Simulation summary

* NiRh3Ga4 [Fmmm]: r²SCAN imaginary dielectric function ε2 (interband only) at 3 eV 12, imaginary dielectric function ε2 (interband only) at 5 eV 6.0
* MgPt2Ag [P4/mmm]: r²SCAN imaginary dielectric function ε2 (interband only) at 3 eV 12, imaginary dielectric function ε2 (interband only) at 5 eV 5.6